{"formula": "reaction Ru(CH2CHCHCH2)(PhEt)* → Ru(cyclo[C(CHCH3)CHCHCHCHCH])(CH2CHCHCH2)* + H* on Ru(0001) precovered with 5.0 O per nm²", "case": "1.59 nm² cell, PhEt: ethylbenzene", "xc": "r2SCAN+rVV10//rev-vdW-DF2", "remark": "the same calculation in rev-vdW-DF2 missed its lab check on clean surfaces' barriers; a pose with a barely broken bond is lower; an adsorbed state may be short-lived", "Ea from the adsorbed reactant [eV]": 0.44}
{"formula": "CH3CCHCCH3* → CH3CCHCCH2* + H* step on the (101) face of Al/Cu-terminated θ-CuAl2", "xc": "harmonic transition-state theory on RPBE//rev-vdW-DF2", "remark": "the surface itself rearranges", "decadic logarithm of the forward rate coefficient in s⁻¹ at 200 °C": 2.5, "decadic logarithm of the forward rate coefficient in s⁻¹ at 300 °C": 4.3, "decadic logarithm of the forward rate coefficient in s⁻¹ at 400 °C": 5.6}
{"formula": "GaAs", "case": "defect pair of gallium on the arsenic site and a lithium interstitial defect, in its lowest form at each charge", "xc": "HSE06", "change in defect formation energy at -1.5% volumetric strain under hydrostatic deformation, charge state 0 [meV]": 79, "change in defect formation energy at +1.5% volumetric strain under hydrostatic deformation, charge state 0 [meV]": -79, "change in defect formation energy at -2% biaxial strain in the (001) plane, most favorable orientation, charge state 0 [meV]": 64, "change in defect formation energy at +2% biaxial strain in the (001) plane, most favorable orientation, charge state 0 [meV]": -164, "E_form(ε = -1%) − E_form(ε = 0), uniaxial σ ∥ [110], q = 0, lowest-energy orientation [meV]": -16, "E_form(ε = +1%) − E_form(ε = 0), uniaxial σ ∥ [110], q = 0, lowest-energy orientation [meV]": -51}
{"formula": "amorphous InGaZnO4 (cooled at 3 K/ps)", "case": "H atom (neighbours Ga at 1.62 Å (which has 3 O), Zn at 1.96 Å (4 O); nearest O at 2.50 and 2.75 Å) at an O vacancy holding one H (charge 0; as H on metal; the missing O was bonded to 1 In, 1 Ga and 2 Zn; nearest metals Ga at 2.0 Å, In at 2.1 Å, Zn at 2.1 Å, Ga at 2.9 Å and Zn at 3.3 Å)", "xc": "r2SCAN", "remark": "a learned potential made the glass; this form is never the stable one in HSE06", "site-projected s spin magnetisation (PAW sphere) [electrons]": 0.009}
{"formula": "aqueous [Pb(C2H3O2)2(H2O)]", "case": "roughly square pyramidal, singlet, ligand bound by 4 carboxyl O; ligand, in any protonation state: acetate", "xc": "B3LYP-D4/C-PCM with no outer waters", "bond distance d(O–H) for the H with the most positive atomic charge [Å]": 0.971, "zero-point vibrational energy (ZPVE) [kJ/mol]": 322.0, "co-ordination number of the lead centre": 5}
{"formula": "Cl elimination from adsorbed NiCl2 to adsorbed NiCl on Si-terminated NiSi2(111) already carrying 8.7 Cl/nm²", "case": "1.15 nm² cell", "xc": "harmonic transition-state theory on rev-vdW-DF2", "remark": "this method missed its lab check on clean surfaces' barriers; the surface itself rearranges; the saddle has no imaginary mode on a rigid slab", "decadic logarithm of the forward rate coefficient in s⁻¹ at 200 °C": 7.5, "decadic logarithm of the forward rate coefficient in s⁻¹ at 300 °C": 8.5, "decadic logarithm of the forward rate coefficient in s⁻¹ at 400 °C": 9.2}
{"formula": "H-terminated Si(100)-(2×1) (one H per dimer atom)", "case": "band of the skeletal bend at CH bonded to two C (mixed with the C-C stretch of CH bonded to two C; 2 modes per cell) at the reacting site after the step Si-H* + SiPh(OMe)3 → Si-SiPh(OMe)2* + MeOH, 1.2 nm² cell", "xc": "r2SCAN+rVV10", "remark": "the product may have lower forms", "harmonic wavenumber of the lowest mode in the band [cm⁻¹]": 1018, "position of the band's highest-lying mode in the harmonic approximation [cm⁻¹]": 1051}
{"formula": "P_Si + H near the HfO2/Si(001) interface", "case": "8.5 Å into the Si from interface 1, the upper (001) face of Si against HfO2", "xc": "HISS", "remark": "one site in one model; not checked against measurements", "binding energy with respect to atomic H (positive = exothermic binding), q = +1 → +1 [eV]": 0.60}
{"formula": "monoclinic Ga2O3", "case": "defect pair of a fluorine-for-oxygen substitution and an iron-for-gallium substitution, charge 0, spin 2, on the O site with 3 Ga at a mean 1.91 Å and the Ga site with 6 O at a mean 2.00 Å, about C1 symmetry, nucleus: O with 2 Ga at 1.80 to 1.90 Å and 1 Fe at 2.06 Å, 2.06 Å from the atom with the most spin", "xc": "HSE06", "PAW-sphere p spin population of the atom [electrons]": 0.032}
{"formula": "a free-standing (100) film of 6 cation layers cut from antipolar orthorhombic (Pbca) Hf0.5Zr0.5O2", "case": "indexed on a 10.0 × 5.2 × 5.1 Å cell, Hf and Zr in alternate planes, with 2 HCl taken up on each face per 27 Å² cell", "xc": "r2SCAN on r2SCAN+rVV10 geometries", "remark": "not checked against measurements", "E_surf (mean of both faces, relative to the crystal and free HCl at 0 K) [J/m^2]": -0.22, "energy with respect to the bulk monoclinic (P21/c) phase and isolated HCl at 0 K [meV per cation]": -19.8, "E_rel of the parent crystal (reference: bulk monoclinic P21/c) [meV per cation]": 40.9}
{"formula": "C-type Y2O3", "case": "defect pair of a zirconium-for-yttrium substitution and a missing oxygen atom, charge -1, on the Y site with 6 O at 2.25 to 2.33 Å, atom: Y with 5 O at 2.23 to 2.34 Å, 2.3 Å from the defect", "xc": "HSE06 ΔSCF on r2SCAN geometries", "remark": "such values missed their lab check, which had only other elements; the ground state's spin is unsure; less sure, as charge may have moved towards the hole", "Y 3d XPS chemical shift vs. the equivalent site in the defect-free crystal [eV]": -0.88, "Y 3d BE shift referenced to the mean over Y sites in the pristine host [eV]": -0.91}
{"formula": "a shorted capacitor of wurtzite Al0.67Sc0.33N (0001) between Pt(111) electrodes", "case": "8 cation planes thick, ordered alloy with zigzag chains of the rarer cation, fcc Pt strained to fit the film, abrupt single-domain model, with Sc in place of all the outermost cations at its top interface, polarized toward the top interface", "xc": "spin-polarized r2SCAN+rVV10 on geometries relaxed without spin", "remark": "the same calculation in HSE06 missed its lab check", "electron Schottky barrier height with polarization pointing away from the interface [eV]": 1.96, "electron SBH at the interface on the head side of the polarization vector [eV]": 3.07, "Φp (P pointing away from the interface) [eV]": 1.45, "φBp at the interface where P points from the film into the electrode [eV]": 0.34}
{"formula": "the gas-phase dissociative electron attachment e⁻ + HfCl2(OMe)2 → HfCl(OMe)2⁻ + Cl", "xc": "CCSD(T)//ωB97X-D3(BJ)", "remark": "not checked against measurements", "thermochemical threshold at 0 K [eV]": 4.57}
{"formula": "interstitial hydrogen near the interface of SiO2 with Si0.5Ge0.5(001) pseudomorphically strained to Si", "case": "1.1 Å into the amorphous SiO2 from interface 2, bonded to 2 Si at charge +1, bonded to 1 Si at charge -1", "xc": "HSE06", "remark": "one site in one model; its rebonding leaves an atom further out short of a bond; its depth differs with its charge; this method missed its lab check; includes rebonding", "Franck–Condon (vertical) charge transition level, 0 → +1, above the Si0.5Ge0.5 valence band edge [eV]": -0.15, "Franck-Condon shift in the final state of the 0 → +1 charge transition [eV]": 0.32, "total mass-weighted displacement, +1/0 [amu^½ Å]": 7.0}
{"formula": "cubic TaC", "sg": "Fm-3m", "case": "S at a vacancy trap on the C sublattice, S next to 6 Ta and 12 C, including the vacancy's formation, S taken from S2 gas, removed C referred to the pure element", "xc": "r2SCAN", "remark": "not checked against measurements", "solution energy without ZPE correction [eV]": 1.03, "dissolution energy including zero-point vibrational energy [eV]": 1.08}
{"formula": "cleavage of the Si–N bond of the silicon nitride cluster model SiF3-N(SiH3)2 by HF in aqueous solution", "case": "6 further explicit waters, etchant at 1 mol/L, associative path", "xc": "ωB97M-V/C-PCM//B3LYP-D4", "remark": "this method missed its lab check", "G(first intermediate, adduct) − G(separated reactants) at 25 °C [kJ/mol]": -0.3, "relative free energy of TS2 at 25 °C (Si-O bond formation, separated reactants taken as zero) [kJ/mol]": 35.4, "ΔG of the second intermediate vs. separated reactants (adduct, 25 °C) [kJ/mol]": 30.9, "G(TS3, 2 H transfers) − ΣG(isolated reactants) at 25 °C [kJ/mol]": 32.0, "Gibbs energy of the third reaction intermediate (adduct) minus the summed Gibbs energies of the individual reactants at 25 °C [kJ/mol]": -23.4, "Gibbs free energy of the fourth transition state (H transfer) relative to the separated reactants at 25 °C [kJ/mol]": -14.1}